Computed values

When Ba2 O6 Sn1 Ti1 (P4/mmm, no. 123) (-3% (110) biaxial strain) is calculated with PET-OMAD-S (machine-learned potential), the energy relative to the unstrained cell is 25.75 meV/atom and the mean in-plane stress, positive in tension is -11.01 GPa.

We ran DFT (LDA) on H4SnN2F2 (C2/m) (+1.5% shear strain between [001] and [010]) and found that its energy relative to the unstrained cell is -0.018 meV/atom and its shear stress is -0.036 GPa.

We ran MEAM (force field) on Fe1 Mn1 Ni6 (P4/mmm, no. 123) ((001) biaxial strain, ε∥ = +1%, ε⊥ = 0) and found that its energy relative to the unstrained cell is 2.723 meV/atom and its mean in-plane stress, positive in tension is 3.778 GPa.

We ran PET-MAD-S 1.6 (machine-learned potential) on PdAuPb4 (I422) (+1.2% biaxial strain in the (001) plane) and found that its energy relative to the unstrained cell is 1.409 meV/atom and its mean in-plane stress, positive in tension is 0.757 GPa.

We ran DFT (LDA) on ordered CdS₀.₅Se₀.₅ (P4̄m2, no. 115) (+3% (110) biaxial strain) and found that its energy relative to the unstrained cell is 6.641 meV/atom and its mean in-plane stress, positive in tension is 1.343 GPa.

We ran GFN1-xTB (tight binding) on Co1 Ni1 Si2 (Pmn2₁, no. 31) ((100) biaxial strain, ε∥ = +2%, ε⊥ = 0) and found that its energy relative to the unstrained cell is 10.07 meV/atom and its mean in-plane stress, positive in tension is 5.726 GPa.

We ran r2SCAN+D3(BJ) on GeSn2N4 (P21/m) (+1.8% shear strain between [100] and [010]) and found that its energy relative to the unstrained cell is 0.538 meV/atom and its shear stress is 0.636 GPa.

When a nanosheet of Nb1 S2 Se2 W1 (under an in-plane biaxial strain of +1.6%) is calculated with PET-MAD-S 1.6 (machine-learned potential), the energy relative to the unstrained cell is 6.250 meV/atom and the mean in-plane stress, positive in tension is 1.913 N/m.

We ran TPSS on cubic CdTe (-1% (110) biaxial strain) and found that its energy relative to the unstrained cell is 1.331 meV/atom and its mean in-plane stress, positive in tension is -0.594 GPa.

We ran SevenNet-0+D3(BJ) (machine-learned potential) on O1 Sb2 Se2 (P4/nmm, no. 129) (uniaxially strained by -1% along [100]) and found that its energy relative to the unstrained cell is 0.348 meV/atom and its uniaxial stress, positive in tension is -0.504 GPa.

When Cl1 Rb1 (Pm3̄m, no. 221) ((110) biaxial strain, ε∥ = +2.4%, ε⊥ = 0) is calculated with MACE-MPA-0 (machine-learned potential), the energy relative to the unstrained cell is 3.726 meV/atom and the mean in-plane stress, positive in tension is 0.751 GPa.

When Na3MnCPO7 (P21/m) (+2% uniaxial strain along [001]) is calculated with MACE-MPA-0 (machine-learned potential), the energy relative to the unstrained cell is 1.310 meV/atom and the uniaxial stress, positive in tension is 1.676 GPa.

We ran MACE-MPA-0+D3(BJ) (machine-learned potential) on trigonal Se (P3121) (+3% biaxial strain in the (0001) plane) and found that its energy relative to the unstrained cell is 3.877 meV/atom and its mean in-plane stress, positive in tension is 0.705 GPa.

When InAlP2 (P3m1) (+2% biaxial strain in the (11-20) plane) is calculated with PET-MAD-S 1.6 (machine-learned potential), the energy relative to the unstrained cell is 8.263 meV/atom and the mean in-plane stress, positive in tension is 2.814 GPa.

We ran DFT-PBEsol on ilmenite NaSbO₃ (R3̄, no. 148) (-1% (0001) biaxial strain) and found that its energy relative to the unstrained cell is 2.574 meV/atom and its mean in-plane stress, positive in tension is -2.903 GPa.

When As2 Mg1 Si1 (R3̄m, no. 166) ((0001) biaxial strain, ε∥ = +3%, ε⊥ = 0) is calculated with MACE-MPA-0 (machine-learned potential), the energy relative to the unstrained cell is 16.74 meV/atom and the mean in-plane stress, positive in tension is 4.331 GPa.

When T2-phase NaNbO₃ (-0.5% (100) biaxial strain) is calculated with PET-OMAD-S+D3(BJ) (machine-learned potential), the energy relative to the unstrained cell is 0.635 meV/atom and the mean in-plane stress, positive in tension is -1.804 GPa.

When La2 Nb1 O8 Ta1 (P2, no. 3) (uniaxially strained by +1% along [001]) is calculated with MACE-MPA-0+D3(BJ) (machine-learned potential), the energy relative to the unstrained cell is 0.652 meV/atom and the uniaxial stress, positive in tension is 1.547 GPa.

When pyrochlore Y₂Ge₂O₇ (Fd3̄m, no. 227) (uniaxially strained by +1.2% along [111]) is calculated with PET-MAD-S 1.6 (machine-learned potential), the energy relative to the unstrained cell is 1.479 meV/atom and the uniaxial stress, positive in tension is 3.560 GPa.

We ran PET-OMAD-S (machine-learned potential) on ordered Si₂.₅Ge₀.₅N₄ (Cc, no. 9) (+2.25% [001]/[010] shear strain) and found that its energy relative to the unstrained cell is 1.920 meV/atom and its shear stress is 2.545 GPa.

When cubic Cs₃Sb (uniaxially strained by -1.2% along [110]) is calculated with PET-OMAD-S (machine-learned potential), the energy relative to the unstrained cell is -1.060 meV/atom and the uniaxial stress, positive in tension is 0.176 GPa.

When Br1 Cd1 Cs1 I2 (Pmmm, no. 47) (uniaxially strained by +2.4% along [010]) is calculated with PET-MAD-S 1.6 (machine-learned potential), the energy relative to the unstrained cell is 2.550 meV/atom and the uniaxial stress, positive in tension is 0.843 GPa.

When Sb1 Te4 (P4/mcc, no. 124) (+0.8% (001) biaxial strain) is calculated with PET-OMat-S (machine-learned potential), the energy relative to the unstrained cell is 1.021 meV/atom and the mean in-plane stress, positive in tension is 0.564 GPa.

We ran MACE-MPA-0 (machine-learned potential) on ordered TlCl₀.₅I₀.₅ (Amm2, no. 38) (uniaxially strained by -4.5% along [100]) and found that its energy relative to the unstrained cell is 2.911 meV/atom and its uniaxial stress, positive in tension is -0.501 GPa.

We ran PBE+D3(BJ) on Cl1 Cu1 F1 H1 (R3m, no. 160) (+2% (0001) biaxial strain) and found that its energy relative to the unstrained cell is 3.904 meV/atom and its mean in-plane stress, positive in tension is 1.747 GPa.

When YNbN2S (P-6m2) (+0.5% uniaxial strain along [0001]) is calculated with MACE-MPA-0 (machine-learned potential), the energy relative to the unstrained cell is 0.177 meV/atom and the uniaxial stress, positive in tension is 0.739 GPa.

We ran SevenNet-0+D3(BJ) (machine-learned potential) on As2 Sb2 Se1 Te5 (Pm, no. 6) (+0.5% (001) biaxial strain) and found that its energy relative to the unstrained cell is 0.200 meV/atom and its mean in-plane stress, positive in tension is 0.226 GPa.

We ran DFT-PBEsol on Ag1 Cu1 In1 Sn1 (Pm, no. 6) ((001) biaxial strain, ε∥ = +2.4%, ε⊥ = 0) (remark: doubtful) and found that its energy relative to the unstrained cell is 8.251 meV/atom and its mean in-plane stress, positive in tension is 3.914 GPa.

We ran SevenNet-0 (machine-learned potential) on Be4 Hf1 Si4 Ti3 (P2/m, no. 10) (+4.5% [010]/[001] shear strain) and found that its energy relative to the unstrained cell is 8.597 meV/atom and its shear stress is 4.514 GPa.

We ran DFT (LDA) on rock-salt LaN (Fm3̄m, no. 225) (uniaxially strained by +2.4% along [001]) and found that its energy relative to the unstrained cell is 5.507 meV/atom and its uniaxial stress, positive in tension is 4.265 GPa.

When CdHgTe2 (P3m1) (-3% uniaxial strain along [11-20]) is calculated with DFT-r2SCAN, the energy relative to the unstrained cell is 4.130 meV/atom and the uniaxial stress, positive in tension is -1.220 GPa.

We ran PET-OMat-S (machine-learned potential) on Ge1 S2 Se2 Si1 (C2, no. 5) (uniaxially strained by +1% along [001]) and found that its energy relative to the unstrained cell is 0.206 meV/atom and its uniaxial stress, positive in tension is 0.248 GPa.